Calculated properties

| formula | system | functional | remark | result |
|---|---|---|---|---|
| breaking of the Si-N bond by F⁻(aq) in silicon nitride modeled as the cluster SiF3-N(SiH3)2 | explicit solvation by 4 further H2O, 1 mol dm⁻³ etchant, associative mechanism as an alternative to the lowest route found | LC-ωPBE-D3(BJ)/SMD//B3LYP-D4 | this method missed its lab check; rough, as a constrained structure stands in for a saddle; ωB97M-V's Si-N barriers are far below those from measured etch rates | Gibbs energy barrier at 25 °C (largest rise from the reactants or any minimum reached first) 49.2 kJ/mol |
| reaction of H3PO4 with Ge(OGeH3)2(OH)–OGeH3 (model compound for GeO2) that cleaves the Ge–O linkage in aqueous solution | 3 additional explicit water molecules, 1 M etchant, associative mechanism | r2SCAN-D4/SMD//B3LYP-D4 | this method missed its lab check | Gibbs energy barrier at 25 °C (largest rise from the reactants or any minimum reached first) 32.8 kJ/mol; log10 of the Eyring rate per bond in s⁻¹ (25 °C, 1 mol/L of etchant) 7.1 |
| the aqueous oxidation of the Ge-Si bond of Ge(OH)2F-SiH3 (a cluster model of SiGe) by HO2⁻ | 3 further explicit waters, etchant at 1 mol/L, multistep oxidation | r2SCAN-D4/SMD//B3LYP-D4 | this method missed its lab check; another path, with a much lower barrier, may be taken instead; ωB97M-V's barriers for Ge and SiGe are far above those from measured etch rates | Gibbs energy barrier at 25 °C (largest rise from the reactants or any minimum reached first) 38.6 kJ/mol; log10 of the Eyring rate per bond in s⁻¹ (25 °C, 1 mol/L of etchant) 6.0 |
| the aqueous cleavage of the Si-O bond of Si(CH3)(OH)2-OSiH3 (a cluster model of a low-k organosilicate) by HF2⁻ | no further explicit waters, etchant at 1 mol/L, associative path | ωB97M-V/C-PCM//B3LYP-D4 | this method missed its lab check; with so few waters the barrier may be far off | Gibbs energy barrier at 25 °C (largest rise from the reactants or any minimum reached first) 45.7 kJ/mol; log10 of the Eyring rate per bond in s⁻¹ (25 °C, 1 mol/L of etchant) 4.8 |
| Ge–O bond cleavage by HF in the germanium silicate cluster model GeF3-OSi(OH)3 in aqueous solution | 3 additional explicit water molecules, 1 M etchant, associative mechanism | PBE0-D3(BJ)/SMD//B3LYP-D4 | this method missed its lab check | Gibbs energy barrier at 25 °C (largest rise from the reactants or any minimum reached first) 38.7 kJ/mol; log10 of the Eyring rate per bond in s⁻¹ (25 °C, 1 mol/L of etchant) 6.0 |
| H3PO4-assisted Si(OH)3-NH2 + H2O reaction (aqueous Si–N cleavage, silicon nitride cluster model) | 3 additional explicit water molecules, 1 M etchant, associative mechanism | ωB97M-V/SMD//B3LYP-D4 | this method missed its lab check; another of the molecules may react from a side branch more easily; ωB97M-V's Si-N barriers are far below those from measured etch rates | Gibbs energy barrier at 25 °C (largest rise from the reactants or any minimum reached first) 31.4 kJ/mol; log10 of the Eyring rate per bond in s⁻¹ (25 °C, 1 mol/L of etchant) 7.3 |
| oxidation of the Si-Si bond in the silicon cluster model SiF3-SiH3 by aqueous H2O2/HCl | 3 extra explicit H2O, preassociated etchant at 1 mol/L, multistep oxidation | LC-ωPBE-D3(BJ)/SMD//B3LYP-D4 | this method missed its lab check | Gibbs energy barrier at 25 °C (largest rise from the reactants or any minimum reached first) 76.2 kJ/mol; log10 of the Eyring rate per bond in s⁻¹ (25 °C, 1 mol/L of preassociated etchant) -0.6 |
| F⁻-induced Si–Si bond scission in the silicon model cluster SiH2(SiH3)–SiH3 in water | explicit solvation by 4 further H2O, 1 mol dm⁻³ etchant, associative mechanism as an alternative to the lowest route found | LC-ωPBE-D3(BJ)/SMD//B3LYP-D4 | this method missed its lab check | Gibbs energy barrier at 25 °C (largest rise from the reactants or any minimum reached first) 129.2 kJ/mol |